First-principles data

low-density a-InGaZnO₄ (ρ = 5.53 g/cm³), In atom (bonded to 5 O; 3.94 Å from the defect) at interstitial H (charge +1; as a hydroxyl; nearest metals Ga at 2.4 Å, Ga at 2.6 Å, Zn at 2.6 Å, Zn at 2.9 Å and Ga at 3.0 Å)
functional: LAK on r2SCAN geometries
remark: such values missed their lab check, which had only other elements; a learned potential made the glass
¹¹⁵In NMR quadrupolar coupling parameter C_Q: 218 MHz

amorphous indium gallium zinc oxide with an atomic ratio of In:Ga:Zn = 4:1:1, In atom (bonded to 5 O; 2.62 Å from the defect) at interstitial H (charge -1; as H on metal; nearest metals In at 1.8 Å, Zn at 2.1 Å, In at 2.6 Å, Zn at 2.8 Å and In at 3.0 Å)
functional: LAK on r2SCAN geometries
remark: such values missed their lab check, which had only other elements; a learned potential made the glass; usually not the lowest form at this charge
¹¹⁵In NMR quadrupolar coupling parameter C_Q: 153 MHz

amorphous In-Ga-Zn oxide (In:Ga:Zn = 2:2:1), In atom (bonded to 5 O at 2.04 to 2.61 Å), defect-free, quenched sample 4
functional: DFT (r2SCAN)
remark: such values missed their lab check, which had only other elements; a learned potential made the glass
¹¹⁵In NMR quadrupolar coupling parameter C_Q: -248 MHz
electric-field-gradient (EFG) asymmetry η: 0.57

amorphous In-Zn mixed oxide with a molar In-to-Zn ratio of 5:1, In atom (bonded to 5 O at 2.05 to 2.23 Å) (the lower in coupling of 2 such), quenched structure 2, no defects
functional: LAK on r2SCAN geometries
remark: such values missed their lab check, which had only other elements; a learned potential made the glass
¹¹⁵In NMR quadrupolar coupling parameter C_Q: 177 MHz

amorphous In-Zn mixed oxide with a molar In-to-Zn ratio of 1:1, In atom (bonded to 4 O at 1.99 to 2.21 Å), quenched structure 1, no defects
functional: r2SCAN with semicore states
remark: such values missed their lab check, which had only other elements; a learned potential made the glass
¹¹⁵In NMR quadrupolar coupling parameter C_Q: -469 MHz

amorphous In-Ga mixed oxide with a molar In-to-Ga ratio of 1:1, In atom (bonded to 4 O; 3.64 Å from the defect) at an O vacancy holding one H (charge -1; as H on metal; the missing O was bonded to 3 In; nearest metals In at 1.6 Å, In at 2.1 Å, Ga at 3.1 Å, In at 3.5 Å and In at 3.6 Å)
functional: HSE06 on r2SCAN geometries
remark: such values missed their lab check, which had only other elements; a learned potential made the glass; it may ionize in a larger cell; metals trap two of the electrons, and in HSE06 such forms are almost never as stable as charge +1
¹¹⁵In NMR quadrupolar coupling parameter C_Q: -336 MHz

amorphous In₂O₃, In atom (neighbours O at 2.08, 2.13, 2.31, 2.40 and 2.61 Å; H at 1.81 Å; nearest metal In at 3.22 Å; 1.81 Å from the defect) at an O vacancy holding one H (charge +1; as H on metal; the missing O was bonded to 3 In; nearest metals In at 1.9 Å, In at 2.3 Å, In at 2.4 Å, In at 3.4 Å and In at 4.0 Å)
functional: HSE06 on r2SCAN geometries
remark: such values missed their lab check, which had only other elements; a learned potential made the glass
¹¹⁵In NMR quadrupolar coupling parameter C_Q: -299 MHz
electric-field-gradient (EFG) asymmetry η: 0.64

amorphous In-Zn mixed oxide with a molar In-to-Zn ratio of 1:5, In atom (bonded to 6 O at 2.13 to 2.35 Å), quenched structure 2, no defects
functional: DFT (r2SCAN)
remark: such values missed their lab check, which had only other elements; a learned potential made the glass
¹¹⁵In NMR quadrupolar coupling parameter C_Q: -181 MHz
electric-field-gradient (EFG) asymmetry η: 0.80

amorphous In-Ga-Zn oxide (In:Ga:Zn = 3:1:1), In atom (bonded to 6 O; to 5 O without the defect; 2.94 Å from the defect) at interstitial H (charge +1; as a hydroxyl; nearest metals In at 2.5 Å, In at 2.8 Å, In at 2.9 Å, In at 3.1 Å and In at 3.1 Å)
functional: LAK on r2SCAN geometries
remark: such values missed their lab check, which had only other elements; a learned potential made the glass
¹¹⁵In NMR quadrupolar coupling parameter C_Q: -349 MHz

amorphous indium gallium zinc oxide with an atomic ratio of In:Ga:Zn = 10:1:1, In atom (bonded to 5 O and 1 H; to 6 O without the defect; 2.20 Å from the defect) at interstitial H (charge -1; as H on metal; nearest metals In at 1.7 Å, In at 2.2 Å, Zn at 2.3 Å, Zn at 3.4 Å and In at 3.5 Å)
functional: LAK on r2SCAN geometries
remark: such values missed their lab check, which had only other elements; a learned potential made the glass; usually not the lowest form at this charge; includes a lasting rearrangement of the glass
¹¹⁵In NMR quadrupolar coupling parameter C_Q: -263 MHz

amorphous indium gallium zinc oxide with an atomic ratio of In:Ga:Zn = 1:2:1, In atom (bonded to 5 O at 2.05 to 2.28 Å), quenched structure 4, no defects
functional: DFT (r2SCAN)
remark: such values missed their lab check, which had only other elements; a learned potential made the glass
¹¹⁵In NMR quadrupolar coupling parameter C_Q: -233 MHz
electric-field-gradient (EFG) asymmetry η: 0.59

amorphous indium gallium zinc oxide with an atomic ratio of In:Ga:Zn = 3:1:2, In atom (bonded to 6 O; to 5 O without the defect; 2.76 Å from the defect) at interstitial H (charge -1; as a hydroxyl; nearest metals Zn at 2.3 Å, Zn at 2.5 Å, In at 2.8 Å, In at 2.8 Å and Zn at 2.9 Å)
functional: LAK on r2SCAN geometries
remark: such values missed their lab check, which had only other elements; a learned potential made the glass; it may ionize in a larger cell; metals trap two of the electrons, and in HSE06 such forms are almost never as stable as charge +1
¹¹⁵In NMR quadrupolar coupling parameter C_Q: -340 MHz

amorphous In-Ga mixed oxide with a molar In-to-Ga ratio of 3:1, In atom (bonded to 6 O; 3.96 Å from the defect) at an O vacancy (charge +2; the missing O was bonded to 2 In and 1 Ga; nearest metals In at 2.1 Å, Ga at 2.4 Å, In at 2.8 Å, In at 3.1 Å and In at 3.5 Å)
functional: DFT (r2SCAN)
remark: such values missed their lab check, which had only other elements; a learned potential made the glass; includes a lasting rearrangement of the glass
¹¹⁵In NMR quadrupolar coupling parameter C_Q: -149 MHz
electric-field-gradient (EFG) asymmetry η: 0.53

amorphous indium gallium zinc oxide with an atomic ratio of In:Ga:Zn = 2:1:1, In atom (bonded to 6 O at 2.16 to 2.26 Å), quenched structure 6, no defects
functional: DFT (r2SCAN)
remark: such values missed their lab check, which had only other elements; a learned potential made the glass
¹¹⁵In NMR quadrupolar coupling parameter C_Q: 138 MHz
electric-field-gradient (EFG) asymmetry η: 0.36

amorphous indium gallium zinc oxide with an atomic ratio of In:Ga:Zn = 5:1:6, In atom (bonded to 4 O; 3.94 Å from the defect) at an O vacancy holding two H (charge +2; as one H on metal and a hydroxyl; the missing O was bonded to 2 In and 1 Ga; nearest metals Ga at 1.7 Å, In at 2.1 Å, Zn at 3.2 Å, In at 3.3 Å and Zn at 3.4 Å)
functional: LAK on r2SCAN geometries
remark: such values missed their lab check, which had only other elements; a learned potential made the glass
¹¹⁵In NMR quadrupolar coupling parameter C_Q: 174 MHz

amorphous indium gallium zinc oxide with an atomic ratio of In:Ga:Zn = 1:1:2, In atom (bonded to 5 O; to 6 O without the defect; 2.19 Å from the defect) at an O vacancy (charge 0; the missing O was bonded to 3 In and 1 Zn; nearest metals In at 1.8 Å, Zn at 1.8 Å, In at 2.2 Å, In at 2.9 Å and Zn at 3.7 Å)
functional: HSE06 on r2SCAN geometries
remark: such values missed their lab check, which had only other elements; a learned potential made the glass
¹¹⁵In NMR quadrupolar coupling parameter C_Q: -257 MHz

amorphous In-Zn mixed oxide with a molar In-to-Zn ratio of 2:1, In atom (bonded to 4 O and 1 H; to 5 O without the defect; 1.88 Å from the defect) at an O vacancy holding two H (charge 0; as two H on metals; the missing O was bonded to 2 In and 2 Zn; nearest metals In at 2.1 Å, Zn at 2.2 Å, Zn at 2.3 Å, In at 2.3 Å and Zn at 3.3 Å)
functional: LAK on r2SCAN geometries
remark: such values missed their lab check, which had only other elements; a learned potential made the glass
¹¹⁵In NMR quadrupolar coupling parameter C_Q: 259 MHz

amorphous indium gallium zinc oxide with an atomic ratio of In:Ga:Zn = 2:1:3, In atom (bonded to 6 O; 3.94 Å from the defect) at interstitial H (charge -1; as H on metal; nearest metals Zn at 1.6 Å, Zn at 1.9 Å, Zn at 2.8 Å, Zn at 3.0 Å and In at 3.1 Å)
functional: HSE06 on r2SCAN geometries
remark: such values missed their lab check, which had only other elements; a learned potential made the glass; the structure isn't a minimum in HSE06; usually not the lowest form at this charge
¹¹⁵In NMR quadrupolar coupling parameter C_Q: 207 MHz